crystal  space group  case  functional  remark  result
Zr3Al  Pm-3m  -  RPBE//rev-vdW-DF2  -  heat of formation -0.29 eV per atom
gas-phase reaction Pt(CO)3(CNMe) → Pt(CO)2(CNMe) + CO  -  CNMe: methyl isocyanide  a collision-limit estimate on ωB97M(2)//PBE0-D3(BJ)  not checked against measurements; at the collision or kT/h limit  upper-limit estimate of log10(k_∞ / s⁻¹) at T = 300 °C 13.1; upper-limit estimate of log10(k_∞ / s⁻¹) at T = 400 °C 13.1
H3PO4-assisted hydrolysis of the Si–O bond in the SiO2 cluster model Si(OH)3-OSiH3 in aqueous solution  -  3 further explicit waters, etchant at 1 mol/L, associative path  ωB97M-V/C-PCM//B3LYP-D4  this method missed its lab check  complexation free energy at 25 °C (reactant complex minus separated reactants) 9.3 kJ mol⁻¹; G_rel of the 1st TS (forming Si–O bond, 25 °C, zero at separated reactants) 63.8 kJ mol⁻¹; Gibbs free energy of the first intermediate (adduct) relative to the separated reactants at 25 °C 64.9 kJ mol⁻¹; free energy of the hydrogen-transfer transition state TS2 with respect to the isolated reactants at 25 °C 77.3 kJ mol⁻¹; Gibbs free energy of the second intermediate (adduct) relative to the separated reactants at 25 °C 76.7 kJ mol⁻¹; ΔG(INT3, adduct) vs. separated reactants at 25 °C 87.1 kJ mol⁻¹
low-density a-InGaZnO4 model with ρ = 5.24 g·cm⁻³  -  O atom (bonded to 2 Ga and 1 Zn; 2.99 Å from the defect) at an O vacancy (charge +2; the missing O was bonded to 2 In and 2 Zn; nearest metals In at 2.0 Å, Zn at 2.2 Å, Zn at 2.3 Å, Ga at 3.4 Å and Ga at 3.8 Å)  HSE06 on r2SCAN geometries  such values missed their lab check; a learned potential made the glass; includes a lasting rearrangement of the glass  ¹⁷O quadrupole coupling constant (C_Q) 4.13 MHz
reaction Ru(cymene)(tmm)* → Ru(tmm)* + cymene* on Ru(0001)  -  cymene: p-cymene, tmm: trimethylenemethane  harmonic transition-state theory on RPBE//rev-vdW-DF2  DFT didn't follow the whole path; the saddle is mainly another motion than the bond's breaking; the reactant is unbound in this method, so this means little  log10 k_f(200 °C) in s⁻¹ 6.1; log10 k_f(300 °C) in s⁻¹ 7.2; log10 k_f(400 °C) in s⁻¹ 8.1
ionizing collision of an electron with a free CH2BrI molecule producing CHBrI + H⁺ + 2e  -  -  B2GP-PLYP-D3(BJ)//ωB97X-D3(BJ)  this method's mean absolute error is over its lab check's limit  E_th (thermochemical, 0 K) 17.61 eV
gas-phase dissociation AlCl2(NEtMe) → AlCl(NEtMe) + Cl  -  -  r2SCAN-D4//ωB97X-D3(BJ)  not checked against measurements  BDE(0 K) 4.99 eV
gaseous Ru(acac)(CO)2⁻  -  singlet, anion of: (acetylacetonato)dicarbonylruthenium  ωB97X-D3(BJ)  -  Hirshfeld partial charge on ruthenium 0.08 e; total Hirshfeld charge of the acac fragment -0.47 e; charge per CO ligand (Hirshfeld) -0.31 e
gaseous MgF2  -  name: magnesium difluoride  binary-encounter-Bethe (BEB) theory on Hartree-Fock orbitals with an ωB97M-V threshold  not checked against measurements; its ionization threshold is unsure; may be too high, from the shift of the highest orbital  total cross section for ionization by electron impact at 15 eV 0.227 Å²; total cross section for ionization by electron impact at 20 eV 1.14 Å²; total cross section for ionization by electron impact at 30 eV 2.56 Å²; total cross section for ionization by electron impact at 50 eV 3.93 Å²; total cross section for ionization by electron impact at 70 eV 4.46 Å²; total cross section for ionization by electron impact at 100 eV 4.64 Å²
NiRhP  P4/nmm  r2SCAN structure  DFT-HSE06  -  Sharvin conductance per unit area through the (001) plane 0.210 ×10¹⁵ S/m²; Sharvin conductance per unit area through the (100) plane 0.219 ×10¹⁵ S/m²; Sharvin conductance per unit area through the (110) plane 0.218 ×10¹⁵ S/m²; Sharvin conductance per unit area through the (101) plane 0.214 ×10¹⁵ S/m²; Sharvin conductance per unit area through the (111) plane 0.214 ×10¹⁵ S/m²
gas-phase reaction Ti(N(CH3)2)3Cp → Ti(N(CH3)2)2Cp + N(CH3)2  -  -  rev-vdW-DF2//PBE0-D3(BJ)  not checked against measurements  ΔH_298K of reaction 292.7 kJ mol⁻¹
bare TiN(100) slab  -  reaction ZnEt2 → C4H9Zn* + H* (by C-H scission, on the surface's metal atoms; ZnEt2 = diethylzinc), 1.16 nm² cell  r2SCAN+rVV10  -  C–H separation at the saddle point for the bond that breaks 1.79 angstrom; lower bound on the imaginary frequency of the transition state 850 cm^-1; zero-point energy correction to the transition-state energy relative to the separated reactants -0.17 eV